[r2SCAN] Sm2Be2GeO7 in P-421m: largest linear electro-optic coefficient = 0.11 pm/V, (n³r)_max = 0.82 pm/V, maximum electro-optic figure of merit n³r/ε (ε along the field) = 0.09 pm/V
[r2SCAN] ordered Ga0.25Al0.75N in #215: largest linear electro-optic coefficient = 0.56 pm/V, (n³r)_max = 5.41 pm/V, maximum electro-optic figure of merit n³r/ε (ε along the field) = 0.64 pm/V
[r2SCAN] MgAl4S7 in #31: largest linear electro-optic coefficient = 0.61 pm/V, (n³r)_max = 4.98 pm/V, maximum electro-optic figure of merit n³r/ε (ε along the field) = 0.73 pm/V